Simulation summary

Ta$_{2}$In$_{2}$C in R-3m, #166; RPA@r²SCAN; E$_{form}$: -0.4 eV atom⁻¹
C$_{4}$H$_{6}$ in C2/m, #12; RPA@r²SCAN; E$_{form}$: 0.1 eV atom⁻¹
SnPb2STe2 in C2/c; MS1 (remark: doubtful: it includes the strain energy of another functional's geometry); E$_{form}$: -0.3 eV atom⁻¹
CoNiCu$_{3}$ in Fmm2, #42, ordered variant in Fmm2; DFT (r2SCAN); E$_{form}$: 0.0 eV atom⁻¹
TiTa$_{2}$RhAl$_{8}$ in Pmm2, #25; DFT-PBEsol; E$_{form}$: -0.4 eV atom⁻¹
Cu$_{7}$Sn$_{3}$ in C2/m, #12; DFT-PBEsol; E$_{form}$: 0.1 eV atom⁻¹
KCu$_{3}$S$_{2}$ in R-3m, #166; DFT (LDA) (remark: doubtful: it includes the strain energy of another functional's geometry); E$_{form}$: -0.4 eV atom⁻¹
LiZn$_{2}$ScO$_{4}$ in I-42m, #121; RPA@r²SCAN (remark: doubtful: it includes the strain energy of another functional's geometry); E$_{form}$: -2.4 eV atom⁻¹
Cd$_{3}$SnS$_{3}$Se in P4/mmm, #123; PET-MAD-S 1.6 (machine-learned potential); E$_{form}$: -0.6 eV atom⁻¹
Ti$_{2}$FeNi$_{9}$ in P4/mmm, #123; DFT (LDA) (remark: doubtful: it includes the strain energy of another functional's geometry); E$_{form}$: -0.4 eV atom⁻¹
WSnTe$_{4}$ in Cm, #8; r²SCAN+rVV10; E$_{form}$: 0.1 eV atom⁻¹
La$_{6}$InSe$_{8}$ in Fm-3m, #225; DFT (r2SCAN); E$_{form}$: -2.0 eV atom⁻¹